Computed values

When Ag1 As2 Au2 Fr1 K2 (C2/m, No. 12) is calculated with PET-MAD-S 1.6+D3(BJ) (machine-learned potential) (remark: without LO-TO splitting), the highest-frequency Γ mode without LO–TO splitting is 224 cm-1.

Experiment gives MnB2 (P6/mmm) a density of 5.3 g/cm³ and a = 3.008 Å (C32). We ran r2SCAN on AlB2-type MnB₂ (remark: not the ground state) and found that its density is 5.344 g/cm³, its average nearest-neighbor distance is 1.920 Å, its unit-cell edge length a is 2.987 Å, its lattice constant c is 3.078 Å and its avg. NN distance at the Mn site (12 neighbors) is 2.312 Å.

When Hf1 Mo1 S2 Te2 (P3m1, No. 156) is calculated with PBEsol+DMFT, the largest lasting magnetic moment of any d shell in the paramagnetic regime is 0.043 μB, the largest instantaneous d-electron local moment is 1.795 μB and the quasi-particle mass in units of the bare band mass is 1.012.

When CO2 (Pa-3) is measured, the Young's modulus is 13.12 GPa (solid, 80 K). We ran r2SCAN+rVV10 on CO₂-I and found that its Voigt–Reuss–Hill shear modulus is 6.21 GPa, its Young's modulus (Voigt–Reuss–Hill average) is 16.21 GPa, its c11 is 19.45 GPa, its c12 is 11.07 GPa and its c44 is 8.09 GPa.

We ran rev-vdW-DF2 on Ge1 O6 Sc2 Zn1 (P3̄m1, No. 164) and found that its density is 4.455 g/cm³, its average nearest-neighbor distance is 1.998 Å, its unit-cell edge length a is 3.270 Å, its lattice constant c is 13.04 Å and its avg. NN distance at the Sc site (4 neighbors) is 1.952 Å.

We ran HSE06+BSE on C4H12F4O2Se2Sn2 (P-1) (-2.4% uniaxial strain along [100]) and found that its binding energy of the lowest Q = 0 exciton is 1.667 eV, its lowest optically allowed excitonic transition energy is 3.365 eV and its refractive index at λ = 589 nm from the Bethe–Salpeter equation is 1.939.

When C₄H₈N₂Te₄ (C2/m, No. 12) is calculated with rVV10, the wavenumber of the lowest-lying optical phonon at the Brillouin zone centre (negative if imaginary) is 25.38 cm-1.

When Co1 Ga1 Ru1 V1 (F4̄3m, No. 216) is calculated with MACE-MPA-0 (machine-learned potential), the atomic volume is 13 Å³ per atom.

When Al3 Au1 In2 Se8 (P4̄, No. 81) is calculated with PET-OMat-S (machine-learned potential), the bulk modulus B is 31 GPa.

When Au3 Co3 In5 Pd1 (P3m1, No. 156) is calculated with r2SCAN, the density is 10.36 g/cm³, the average nearest-neighbor distance is 2.695 Å, the unit-cell edge length a is 5.341 Å, the lattice constant c is 9.398 Å and the avg. NN distance at the Co site (10 neighbors) is 2.678 Å.

We ran PBEsol on Ga4 La1 Rh1 Si2 (P4/mmm, No. 123) (on the lattice of LaRhAl4Si2) and found that its density of states N(E) averaged over approximately E_F ± 0.2 eV is 0.308 states/eV per atom, its Voigt–Reuss–Hill shear modulus is 35.17 GPa, its Young's modulus (Voigt–Reuss–Hill average) is 94.74 GPa, its c11 is 145.8 GPa, its c12 is 87.98 GPa and its c13 is 78.87 GPa.

We ran PBEsol on famatinite Cu₃SbS₄ (I4̄2m, No. 121) (-0.8% uniaxial strain along [110]) and found that its density of states N(E) averaged over approximately E_F ± 0.2 eV is 0.249 states/eV per atom, its strain energy per atom is 0.309 meV/atom and its uniaxial stress (+ tensile, − compressive) is -0.607 GPa.

When Ge1 Pt3 Ru1 Si3 (R3, No. 146) is calculated with MACE-MPA-0 (machine-learned potential), the formation energy is -0.4 eV atom⁻¹.

We ran PBEsol on F6 In1 Mn1 V1 (P312, No. 149) and found that its maximum spin magnetic moment on a single atom is 4.137 μB.

When Sr2ZrTaO6 (I4/m) is calculated with PBEsol, the density of states N(E) averaged over approximately E_F ± 0.2 eV is 0.212 states/eV per atom.

We ran RPA@r2SCAN on C1 Mo1 N1 Ti1 (R3m, No. 160) and found that its formation energy is -0.8 eV atom⁻¹.